Calculated properties

| Formula | Case | Method | Remark | Potential energy (relative to the slab at rest and the projectile far away) [eV] |
|---|---|---|---|---|
| bare Si(111), with adatoms and rest atoms (2×2) | one impact of a neutral 50 eV Ar atom, perpendicular incidence, path 1.28 Å from one Si lying 1.3 Å below the top and 1.35 Å from a second Si lying 1.8 Å below the top, slab temperature 0 K, at the time of largest force on the projectile | r²SCAN | not checked against measurements; one trajectory, not a mean | 14.89 |
| hydroxylated monoclinic HfO2(-111), with 2.3 terminal OH, 2.3 bridging OH and 2.3 H2O per nm² | one impact of a neutral 50 eV Ar atom, incident along the normal, aimed at a point 0.1 Å from the highest Hf atom, on a line that passes 1.78 Å from O 1.0 Å below the top and 0.10 Å from Hf 2.1 Å below the top, slab at 0 K, at the moment of the greatest force on the projectile | r²SCAN+rVV10 on r²SCAN geometries | not checked against measurements; the pseudopotentials make the closest collision's repulsion too high; one trajectory, not a mean | 40.35 |
| reconstructed amorphous Al2O3 with F | one impact of a neutral 50 eV Ar atom, θ_in = 0°, aimed 0.1 Å from the topmost atom, here F, along a line 0.07 Å from F 1.3 Å above the top and 0.98 Å from Al in the top level, surface at 0 K, at peak projectile force | r²SCAN+rVV10 on r²SCAN geometries | not checked against measurements; one trajectory, not a mean; a learned potential made the glass | 19.31 |
| clean β-Si3N4 (0001) surface after reconstruction | one impact of a neutral 25 eV H atom, normal incidence, impact line 1.78 Å from a N atom 0.8 Å below the top and 0.46 Å from a Si atom 1.9 Å below the top, slab at 0 K, at peak force on the projectile | r²SCAN | not checked against measurements; one trajectory, not a mean | 16.57 |
| Mo(110), with half a layer of O in threefold hollows (2×1) | one impact of a neutral 35 eV Ar atom, incident along the normal, aimed at a point 0.1 Å from the highest Mo atom, on a line that passes 1.77 Å from O 1.1 Å above the top and 1.78 Å from O 1.1 Å above the top, slab at 0 K, at the moment of the greatest force on the projectile | RPBE on r²SCAN geometries | not checked against measurements; one trajectory, not a mean | 24.77 |
| uncovered TiN(100) substrate | one impact of a neutral 50 eV Ar atom, incident at 75° from the normal, on a line that passes 1.24 Å from N at the top and 1.97 Å from Ti 0.2 Å below the top, slab at 0 K, at the moment of the greatest force on the projectile | PBEsol on r²SCAN geometries | not checked against measurements; one trajectory, not a mean | 4.59 |
| amorphous SiO2 with free OH at a surface density of 1.4 groups/nm² | one impact of a neutral 50 eV Ar atom, incident along the normal, aimed at a point 0.1 Å from the highest Si atom, on a line that passes 1.28 Å from O at the top and 1.96 Å from H 0.1 Å above the top, slab at 0 K, at the moment of the greatest force on the projectile | PBEsol on r²SCAN geometries | not checked against measurements; one trajectory, not a mean; a learned potential made the glass | 23.24 |